Calculated properties

With PBE, we obtain for AgCu2Al in Fm-3m a density of states N(E) averaged over approximately EF ± 0.2 eV of 0.272 states/eV per atom and a Fermi velocity averaged over the Fermi surface of 12.38 10⁵ m/s.

Calculations on MoWP₂As₂ in Cm (+2% strain along [001], no Poisson relaxation) with PBEsol yield a density of states N(E) averaged over approximately EF ± 0.2 eV of 0.193 states/eV per atom, a strain energy of 5.258 meV per atom and an applied uniaxial stress (σ > 0 for tension) of 5.430 GPa.

Calculations on Cd2Si2P3I3 in Cm with LDA yield a density of states N(E) averaged over approximately EF ± 0.2 eV of 0.240 states/eV per atom.

With PBE, we obtain for TlEuSSe in R3m (constrained to the YbTlSSe lattice) (remark: doubtful) a density of states N(E) averaged over approximately EF ± 0.2 eV of 1.074 states/eV per atom and a spin polarization around the Fermi energy of 72.49 %.

With r2SCAN, we obtain for Mo3Mn3Pt2 in P-6m2 a density of states N(E) averaged over approximately EF ± 0.2 eV of 0.898 states/eV per atom.

Calculations on 1T-PtSe2 in P-3m1 (at 1.5 GPa) with LDA yield a density of states N(E) averaged over approximately EF ± 0.2 eV of 0.252 states/eV per atom.

Calculations on PdNiSi₂ (palladium nickel silicide) in Pmn2₁ (+2% uniaxial deformation along [001]) with LDA yield a density of states N(E) averaged over approximately EF ± 0.2 eV of 0.261 states/eV per atom, a strain energy of 2.601 meV per atom and an applied uniaxial stress (σ > 0 for tension) of 3.095 GPa.

Calculations on intermetallic AuCu₃Sn₄ in P2/m (+3% strain along [100], no Poisson relaxation) with LDA (remark: doubtful: the k-mesh, or the interpolation on it, may be too coarse) yield a density of states N(E) averaged over approximately EF ± 0.2 eV of 0.341 states/eV per atom.

With PBE, we obtain for intermetallic LiCrRu₂ in Fm-3m a density of states N(E) averaged over approximately EF ± 0.2 eV of 0.823 states/eV per atom, a Fermi velocity averaged over the Fermi surface of 3.443 10⁵ m/s, an isotropic shear modulus μ (Hill approximation) of 74.63 GPa, a Young's modulus (Voigt–Reuss–Hill average) of 200.2 GPa, a c11 of 301.3 GPa and a c12 of 165.3 GPa.

With PBEsol, we obtain for TaNbMoSi₆ (tantalum niobium molybdenum silicide) in P2 (+2% uniaxial deformation along [001]) a density of states N(E) averaged over approximately EF ± 0.2 eV of 0.295 states/eV per atom, a strain energy of 5.499 meV per atom and an applied uniaxial stress (σ > 0 for tension) of 6.420 GPa.

Calculations on Ga4N3As in P3m1 with PBE yield a density of states N(E) averaged over approximately EF ± 0.2 eV of 0.129 states/eV per atom.

Calculations on InNaO (indium sodium oxide) in P4/mmm (+2.4% equibiaxial strain in (001), other strain components zero) with PBEsol yield a density of states N(E) averaged over approximately EF ± 0.2 eV of 0.227 states/eV per atom, a Fermi velocity averaged over the Fermi surface of 5.324 10⁵ m/s, a strain energy of 5.288 meV per atom and a mean in-plane normal stress in the tension-positive convention of 2.077 GPa.